Within r2SCAN+D3(BJ), a freestanding sheet of ordered Hf<sub>0.5</sub>Zr<sub>0.5</sub>STe (P2/m) (number of layers: 3) (remark: doubtful) is found to have an electron work function of 5.11 eV.
A neutral Pb vacancy in BaPb<sub>2</sub>S<sub>3</sub> (barium lead sulfide) (P-3m1) (vs. pure elements, 24 atoms/cell) was studied in optB86b-vdW (remark: doubtful: it includes the strain energy of another functional's geometry), where its formation energy E<sub>f</sub> equals 3.19 eV.
A (0 1 0)-oriented surface of intermetallic LaNi<sub>2</sub>Al<sub>5</sub> (Immm) (17.5 Å slab) was studied in HSE12s+SOC, where its mean density of states in a window of roughly ±0.2 eV centred on E<sub>F</sub> equals 0.339 states/eV per atom.
A freestanding sheet of HfSe<sub>3</sub> (hafnium selenide) (P2<sub>1</sub>/m) (number of layers: 2) was studied in r2SCAN+D3(BJ), where its conduction band minimum below the vacuum level equals 4.98 eV.
Within DFT (r2SCAN), neutral interstitial Te in Mg<sub>2</sub>CdHg<sub>4</sub>Te<sub>7</sub> (magnesium cadmium mercury telluride) (Cm) (42 atoms per supercell) is found to have a maximum host-atom displacement Δr<sub>max</sub> of 1.373 Å.
Within rVV10, Sb at the Te position (site 2 of 3) in VPt<sub>3</sub>Se<sub>5</sub>Te<sub>3</sub> (P3m1) (sublattice concentration 1/9) is found to have an energy of substitution of 0.09 eV.
Zn substituting for Al (site 2 of 2) in Ga3Al4N7 (R-3m) (25% Zn) was studied in MS-PBEl (remark: doubtful: the moment doesn't fit the electron count, so bands are partly filled on this k-mesh), where its net magnetic moment of the simulation cell (spin only) equals 0.805 Bohr magnetons and its max. atomic spin moment m<sub>s</sub> equals 0.297 Bohr magnetons.
Na<sub>3</sub>NpO<sub>4</sub> (sodium neptunium oxide) (Fmmm) was studied in PBEsol+U+D4, where its max. atomic spin moment m<sub>s</sub> equals 1.835 Bohr magnetons.
A (11-20)-oriented surface of intermetallic ZrAuGa (P-6m2) (6.5 Å slab) was studied in DFT (r2SCAN), where its surface energy per unit area equals 1.77 J m⁻².
Within hybrid DFT (HSE06), a neutral Sc-on-Sr antisite defect in BaSr<sub>2</sub>Sc<sub>2</sub>O<sub>6</sub> (barium strontium scandium oxide) (I4/mmm) (33 atoms per supercell) (remark: doubtful: the run may have ended in a false, metastable or unconverged electronic or spin state) is found to have a theoretical width of the largest electronic gap close to E<sub>F</sub> of 2.728 eV and a theoretical highest occupied to lowest unoccupied eigenvalue gap of 0.000 eV.
Re at the Nb position in A15 Nb<sub>3</sub>Ge (sublattice concentration 1/24) was studied in optB88-vdW (remark: doubtful: it includes the strain energy of another functional's geometry), where its energy of substitution equals 0.01 eV.
ordered In<sub>0.25</sub>Ga<sub>0.75</sub>Se (Pm-3m) was studied in DFT (PBEsol), where its enthalpy of formation equals -0.39 eV atom⁻¹.
Within hybrid DFT (HSE06), Sb at the W position in MnWN<sub>2</sub> (manganese tungsten nitride) (P6<sub>3</sub>/mmc) (sublattice concentration 1/8) (remark: doubtful: the cells may be in different spin or electronic states, so their differences needn't come from the stated change) is found to have a mean density of states in a window of roughly ±0.4 eV centred on E<sub>F</sub> of 0.198 states/eV per atom, a spin polarisation in the vicinity of the Fermi level of 36.21 %, a net magnetic moment of the simulation cell (spin only) of 28.86 Bohr magnetons and a max. atomic spin moment m<sub>s</sub> of 3.692 Bohr magnetons.
Within hybrid DFT (HSE06), CrMn<sub>2</sub>C (chromium manganese carbide) (Cmcm) is found to have a mean density of states in a window of roughly ±0.2 eV centred on E<sub>F</sub> of 0.572 states/eV per atom.
Within hybrid DFT (HSE06), a (1 0 0)-oriented surface of Rb<sub>3</sub>AuI<sub>2</sub> (rubidium gold iodide) (I4/mmm) (5.1 Å slab) is found to have a theoretical electronic band gap of 3.64 eV.
Within DFT-LDA, a (1 1 0)-oriented surface of α-LiMgN (F-43m) (7.0 Å slab) is found to have a VBM depth below vacuum of 4.35 eV.